Computed values

A sheet of Fe2AsI (space group P4mm) (1 layer) was studied in PBE+rVV10L (remark: doubtful: it includes the strain energy of another functional's geometry), where its E$_{form}$ equals 0.13 eV atom⁻¹.